{"compound": "m-phase ZrO2 (P21/c) with a titanium content of 12.5% of all cations", "system": "lattice-matched to the polar phase's (001) plane under +2% biaxial strain, own minimum-energy orientation, cation disorder from a single Zr28Ti4O64 SQS", "method": "DFT-r2SCAN", "remark": "not checked against measurements", "calculated band gap (counting any defect levels) [eV]": 3.4}
{"compound": "ionizing collision of an electron with a free CuClBr molecule producing CuCl + Br⁺ + 2e", "method": "r²SCAN-D4//ωB97X-D3(BJ)", "remark": "not checked against measurements; the double hybrid and the other functionals disagree", "thermochemical threshold energy at 0 K [eV]": 14.60}
{"compound": "rutile tin(IV) oxide", "system": "Zn_Sn–V_O pair, net charge 0 e", "method": "DFT-r2SCAN", "Bader charge of O (one atom 2.0 Å from the defect's centre) [e]": -1.25, "Bader charge of O (mean over 2 atoms 2.2 Å from the defect's centre) [e]": -1.27, "Bader charge of O (one atom 2.5 Å from the defect's centre) [e]": -1.28, "Bader charge of Sn (one atom 2.7 Å from the defect's centre) [e]": 2.47, "Bader charge of O (mean over 3 atoms 3.1 Å from the defect's centre) [e]": -1.28, "Bader charge of Sn (one atom 3.2 Å from the defect's centre) [e]": 2.48}
{"compound": "Zr(NMe2)4 adsorbed on 4H-SiC(0001), with one OH on each top Si atom", "system": "molecular adsorption, coverage 1.02 nm⁻²", "method": "HSE06-D3//r²SCAN+rVV10", "remark": "not checked against measurements; an idealized termination; at best metastable, as a reacted form is lower in r2SCAN+rVV10", "adsorption energy (negative if bound) [eV]": -0.98}